- amorphous InGaZnO4 (a-InGaZnO4), Zn atom (neighbours O at 1.85, 1.92, 2.11 and 2.16 Å; nearest metal Ga at 2.82 Å; 2.77 Å from the defect) at an O vacancy (charge +1; the missing O was bonded to 1 Ga and 3 Zn; nearest metals Ga at 1.6 Å, Zn at 2.0 Å, Zn at 2.7 Å, Zn at 2.8 Å and Ga at 3.6 Å): HSE06 on r²SCAN geometries (remark: a learned potential made the glass; this form is never the stable one in HSE06) s-like net spin within the atom's PAW radius -0.001 electrons, np↑ − np↓ within the atomic PAW sphere 0.000 electrons, atomic d spin population ρd within the PAW radius 0.002 electrons